Calculated properties

Rh-Al-Ni compound RhAl2Ni (space group P3m1) | PBE | crystal density 6.420 g/cm³ | average nearest-neighbor distance 2.463 Å | lattice parameter along the a axis 2.814 Å | unit-cell edge length c 8.129 Å | mean distance d_avg of the 12 nearest atoms from the Al site 2.730 Å
Pd4Co2Si3 (space group Amm2) | PBEsol | crystal density 9.037 g/cm³ | average nearest-neighbor distance 2.338 Å | lattice parameter along the a axis 3.584 Å | length of lattice vector b 10.31 Å | unit-cell edge length c 6.242 Å | mean distance d_avg of the 4 nearest atoms from the Co site 2.300 Å
Nb-Co-Cu compound Nb6CoCu (space group Pm-3), uniaxially strained by +0.8% along [001] | r2SCAN | crystal density 8.595 g/cm³ | average nearest-neighbor distance 2.590 Å | d_min(Nb–first shell) 2.500 Å | longest Nb bond length in the first coordination shell 3.124 Å | mean lateral strain ε_lat -0.171 %
titanium vanadium oxide (TiVO4) (space group I-4m2), relaxed from F222 | PBE | crystal density 3.969 g/cm³ | average nearest-neighbor distance 1.929 Å | lattice parameter along the a axis 3.771 Å | unit-cell edge length c 9.577 Å | minimum V–neighbor distance d_min 1.922 Å